First-principles data

Calculations on TaCoNi₂Si₅ [Imm2, No. 44] with PBEsol yield a cell volume per atom of 14 Å³/atom.
Calculations on Ir2HgGa [P42/mmc] with PBEsol yield a cell volume per atom of 15 Å³/atom.
Calculations on CaMg₅Se₆ [C2/m, No. 12] (-0.8% biaxial strain parallel to (100)) with PET-MAD-S 1.6 (machine-learned potential) yield a cell volume per atom of 21 Å³/atom.
Calculations on CdIn2SnAs3P [Cc] with PBEsol yield a cell volume per atom of 27 Å³/atom.
With HSE06+D3, we obtain for α-nitrogen (N) (under an applied pressure of 2 GPa) (remark: doubtful: the pseudopotential, basis or grid may have caused an error) a cell volume per atom of 17 Å³/atom.
Calculations on BiGa3N4 [Pmm2] with PBEsol yield a cell volume per atom of 13 Å³/atom.
With PBEsol, we obtain for AgCu₂PTe₄ [I4̄2m, No. 121] a cell volume per atom of 26 Å³/atom.
With EAM (force field), we obtain for MoFe₂Pt₃ [P4/mmm, No. 123] a cell volume per atom of 14 Å³/atom.